Simulation summary

| compound | space group | system | method | result | experiment |
|---|---|---|---|---|---|
| aluminum telluride (Al2Te3) | Cc, #9 | - | G0W0 with spin-orbit coupling | calculated band gap 2.52 eV | Al2Te3 (phase not stated): band gap 2.4 eV |
| CeNiBC | P4/nmm | - | r²SCAN | shear modulus 78 GPa; Young's modulus 196 GPa | - |
| lanthanum gallium oxide (LaGaO3) | Pcca, #54 | - | r²SCAN+rVV10 | net moment 0.00 μB per atom | - |
| Ti5In2Sb | Fmmm | - | r²SCAN+rVV10 | net moment 0.00 μB per atom | - |
| cotunnite-type SrH2 | Pnma | (111) surface | r²SCAN+rVV10 | surface energy 0.68 J/m² | - |
| C1 Li1 N1 | Pnma, #62 | - | diffusion Monte Carlo on cohesion (with LDA's fixed nodes) | cohesive energy by diffusion Monte Carlo 5.04 eV per atom | - |
| RuSi4P4 | P1 | - | HSE06 | calculated least direct gap 2.42 eV | - |
| Fe3Cd2 | R-3m | (0001) surface | r²SCAN | work function 3.67 eV | - |